| formula | space group | system | theory | remark | result |
|---|---|---|---|---|---|
| ZrTiGe2Si2 | P2 | -1% biaxial strain in the (001) plane | PBE | - | volume per atom 16 Å^3/atom |
| Tm-Y-Ag compound TmYAg2 | Fm-3m, No. 225 | (111) biaxial strain, ε = +1.5% | PBE | - | average DOS within approximately ±0.2 eV of the Fermi level 2.384 states/eV per atom; average electron speed at the Fermi level 1.563 10⁵ m/s; spin polarization near E_F -72.46 %; largest local magnetic moment (spin contribution) 1.325 μB; energy difference ΔE with respect to the unstrained lattice 3.721 meV atom⁻¹; direction-averaged in-plane stress σ_ip (positive for tension) 1.660 GPa |
| CN4Nb4Ti | R3m, No. 160 | under 2.5 GPa pressure | LDA | - | average DOS within approximately ±0.2 eV of the Fermi level 0.440 states/eV per atom |
| ordered InP0.5As0.5 | R3m, No. 160 | uniaxial strain ε = +1% along [11-20] | PBEsol | - | energy difference ΔE with respect to the unstrained lattice 0.618 meV atom⁻¹; applied uniaxial stress (σ > 0 for tension) 0.765 GPa |
| ordered Ca0.5Sr0.5SnO3 | P4/mmm, No. 123 | under 1.5 GPa pressure | TPSS | - | calculated energy gap 2.0 eV |
| ordered SnCd0.5Zn0.5O2 | P4/mmm, No. 123 | - | PBEsol | - | theoretical density 7.184 g/cm³; average nearest-neighbour interatomic distance 2.380 angstrom; lattice constant a 4.824 angstrom; unit-cell edge length c 4.760 angstrom; mean Sn-site bond distance (CN = 6) 2.401 angstrom |
| wurtzite AlSb | - | shear strain of +1.5% between the [1-100] and [0001] directions | CHGNet 0.3.0 (machine-learned potential) | - | energy difference ΔE with respect to the unstrained lattice 0.059 meV atom⁻¹; shear stress 0.042 GPa |
| elpasolite Cl6Cs2NaY | - | - | LDA | doubtful | hole eff. mass (directional harmonic avg.) 1.706 m0 |
| Ba2SnTiO6 | Fm-3m | - | rigid-ion Morse (force field) | - | volume per atom 13 Å^3/atom |
| BaHfO6SnSr | F-43m, No. 216 | uniaxial strain ε = +0.75% along [110] | PET-OMat-S (machine-learned potential) | - | volume per atom 14 Å^3/atom |
| LiMg | P-6m2 | -1.5% biaxial strain in the (10-10) plane | PBE | - | unit-cell edge length c 4.990 angstrom; theoretical density 1.244 g/cm³; average nearest-neighbour interatomic distance 3.054 angstrom; shortest Li nearest-neighbour distance 3.054 angstrom; maximum distance from Li to its first-shell neighbors 3.126 angstrom; out-of-plane strain normal to (10-10) 1.016 % |
| Ag-Cu-Al compound Ag2CuAl2 | R3m, No. 160 | - | EAM (force field) | - | elastic stiffness c44 30.03 GPa; isotropic Poisson ratio (VRH) 0.355; v_L (polycrystal) 4.649 km/s; transverse sound velocity v_t of the polycrystalline aggregate 2.204 km/s; Θ_D (elastic) 293.2 K |
| Co6Ge4P2Sr3 | Immm, No. 71 | - | PBE | - | largest local magnetic moment (spin contribution) 0.260 μB |
| ordered Ta1.5Nb1.5Sn | R32, No. 155 | - | PBEsol | - | formation energy per atom -0.2 eV atom⁻¹ |
| silver copper sulfide (AgCuS) | Cmcm, No. 63 | +3% biaxial strain parallel to (001), zero out-of-plane strain | PET-OMat-S (machine-learned potential) | - | energy difference ΔE with respect to the unstrained lattice 14.84 meV atom⁻¹; direction-averaged in-plane stress σ_ip (positive for tension) 3.801 GPa |
| CdHg4ZnTe6 | Cm | - | Stillinger-Weber (force field) | - | K_0 44 GPa |
| molybdenum ruthenium silicide (MoRuSi) | F-43m, No. 216 | - | PET-OMat-S (machine-learned potential) | - | v_L (polycrystal) 6.477 km/s; transverse sound velocity v_t of the polycrystalline aggregate 3.198 km/s; Θ_D (elastic) 421.5 K |
| ordered MgSe0.5Te0.5 | Pmn2_1, No. 31 | - | PBEsol+D3 | - | G_VRH 12.23 GPa; isotropic Young's modulus in the Voigt–Reuss–Hill (VRH) scheme 33.63 GPa; isotropic Poisson ratio (VRH) 0.374; v_L (polycrystal) 4.099 km/s; transverse sound velocity v_t of the polycrystalline aggregate 1.836 km/s |
| Co-Ni compound CoNi | P4/mmm, No. 123 | (001) biaxial strain, ε = -0.75% | MACE-MPA-0 (machine-learned potential) | - | energy difference ΔE with respect to the unstrained lattice 1.135 meV atom⁻¹; direction-averaged in-plane stress σ_ip (positive for tension) -2.286 GPa |
| ordered Sn2.5Ge0.5Pb2 | Imm2, No. 44 | - | PET-MAD-S 1.6 (machine-learned potential) | - | K_0 39 GPa |
| InGa3AlN5 | R3m | - | GFN1-xTB (tight binding) | - | K_0 94 GPa |
| Mg-Pt compound MgPt | P2_13, No. 198 | - | EAM (force field) | - | volume per atom 18 Å^3/atom |
| platinum germanide (Pt3Ge) | Fm-3m, No. 225 | under 15 GPa pressure | SCAN | - | calculated energy gap 0.0 eV |
| Cu-Al-Ga compound Cu7Al2Ga2 | P-6m2, No. 187 | - | MACE-MPA-0 (machine-learned potential) | - | minimum optical phonon frequency ω_min at the Γ point (imaginary modes negative) -47.39 cm⁻¹ |